We ran r2SCAN+rVV10 on antiferrodistortive strontium titanium oxide (remark: doubtful: it includes the strain energy of another functional's geometry) and found that its ΔEf is -3.55 eV/atom. Measurements on SrTiO3 (Pm-3m) find a formation enthalpy of -398.9 kcal/mol. We ran GGA-PBEsol on B2 CaCd (Pm-3m) and found that its ΔEf is -0.36 eV/atom.